Within r²SCAN, LaRh2SnSb (P4/nmm) is found to have a principal EFG component Vzz at the Sb site of -4.11 ×10²¹ V/m², a Sb quadrupolar asymmetry parameter ηQ of 0.00, a size of the Sb NMR quadrupolar coupling CQ of 54.0 MHz and a highest zero-field quadrupole resonance frequency of the Sb nuclei of 16.2 MHz.

MnRhAl2 (P4/mmm) was studied in r²SCAN, where its principal EFG component Vzz at the Mn site equals 0.59 ×10²¹ V/m², its Mn quadrupolar asymmetry parameter ηQ equals 0.61, its size of the Mn NMR quadrupolar coupling CQ equals 4.70 MHz, its highest zero-field quadrupole resonance frequency of the Mn nuclei equals 1.32 MHz, its principal EFG component Vzz at the Rh site equals 5.91 ×10²¹ V/m² and its Rh quadrupolar asymmetry parameter ηQ equals 0.15.

Within r²SCAN, CaSnTeO6 (P-31c) is found to have a principal EFG component Vzz at the Ca site of -0.66 ×10²¹ V/m², a Ca quadrupolar asymmetry parameter ηQ of 0.00, a size of the Ca NMR quadrupolar coupling CQ of 0.652 MHz, a highest zero-field quadrupole resonance frequency of the Ca nuclei of 0.140 MHz, a principal EFG component Vzz at the Sn site of 6.70 ×10²¹ V/m² and a Sn quadrupolar asymmetry parameter ηQ of 0.00.

Within r2SCAN+rVV10, Ba3Ge2Bi2 (Immm) is found to have a principal EFG component Vzz at the Ge site of 12.7 ×10²¹ V/m², a Ge quadrupolar asymmetry parameter ηQ of 0.95, a size of the Ge NMR quadrupolar coupling CQ of 60.4 MHz, a highest zero-field quadrupole resonance frequency of the Ge nuclei of 9.29 MHz, a principal EFG component Vzz at the Bi site of 53.6 ×10²¹ V/m² and a Bi quadrupolar asymmetry parameter ηQ of 0.59.

Within r2SCAN+rVV10, C9H10AgNO3 (P2_1) is found to have a principal EFG component Vzz at the Ag site of -21.7 ×10²¹ V/m², an Ag quadrupolar asymmetry parameter ηQ of 0.29, a principal EFG component Vzz at the N site of -5.78 ×10²¹ V/m², a N quadrupolar asymmetry parameter ηQ of 0.44, a size of the N NMR quadrupolar coupling CQ of 2.86 MHz and a highest zero-field quadrupole resonance frequency of the N nuclei of 2.46 MHz.

Ba2Zr7O16 (R-3) was studied in r²SCAN, where its principal EFG component Vzz at the Ba site equals -10.7 ×10²¹ V/m², its Ba quadrupolar asymmetry parameter ηQ equals 0.00, its size of the Ba NMR quadrupolar coupling CQ equals 61.0 MHz and its highest zero-field quadrupole resonance frequency of the Ba nuclei equals 30.5 MHz.

Pd6Au2Ga (P4_2/mnm) was studied in r²SCAN, where its principal EFG component Vzz at the Ga site equals 4.18 ×10²¹ V/m², its Ga quadrupolar asymmetry parameter ηQ equals 0.04, its size of the Ga NMR quadrupolar coupling CQ equals 17.3 MHz and its highest zero-field quadrupole resonance frequency of the Ga nuclei equals 8.65 MHz.

Fr2TeSe8 (P-1) was studied in r2SCAN+rVV10, where its principal EFG component Vzz at the Fr site equals -5.76 ×10²¹ V/m², its Fr quadrupolar asymmetry parameter ηQ equals 0.41, its principal EFG component Vzz at the Te site equals -105 ×10²¹ V/m² and its Te quadrupolar asymmetry parameter ηQ equals 0.08.

Within r²SCAN, K3(CO3)F (R-3c) is found to have a principal EFG component Vzz at the K site of 1.90 ×10²¹ V/m², a K quadrupolar asymmetry parameter ηQ of 1, a size of the K NMR quadrupolar coupling CQ of 2.77 MHz, a highest zero-field quadrupole resonance frequency of the K nuclei of 1.60 MHz, a principal EFG component Vzz at the C site of 3.08 ×10²¹ V/m² and a C quadrupolar asymmetry parameter ηQ of 0.00.

Within r²SCAN, SrAlIrO6 (P312) is found to have a principal EFG component Vzz at the Sr site of -5.50 ×10²¹ V/m², a Sr quadrupolar asymmetry parameter ηQ of 0.14, a size of the Sr NMR quadrupolar coupling CQ of 40.5 MHz, a highest zero-field quadrupole resonance frequency of the Sr nuclei of 6.75 MHz, a principal EFG component Vzz at the Al site of -0.53 ×10²¹ V/m² and an Al quadrupolar asymmetry parameter ηQ of 0.51.

Within r²SCAN, Cd4Be3Si3O12Se (P-43n) is found to have a principal EFG component Vzz at the Cd site of -2.81 ×10²¹ V/m², a Cd quadrupolar asymmetry parameter ηQ of 0.00, a principal EFG component Vzz at the Be site of -0.015 ×10²¹ V/m², a Be quadrupolar asymmetry parameter ηQ of 0.00, a size of the Be NMR quadrupolar coupling CQ of 0.019 MHz and a highest zero-field quadrupole resonance frequency of the Be nuclei of 0.009 MHz.

Within r2SCAN+rVV10, RbAgHfSeS2 (P2_1/m) is found to have a principal EFG component Vzz at the Hf site of -13.0 ×10²¹ V/m², a Hf quadrupolar asymmetry parameter ηQ of 0.50, a size of the Hf NMR quadrupolar coupling CQ of 1056 MHz, a highest zero-field quadrupole resonance frequency of the Hf nuclei of 220 MHz, a principal EFG component Vzz at the Se site of 10.5 ×10²¹ V/m² and a Se quadrupolar asymmetry parameter ηQ of 0.67.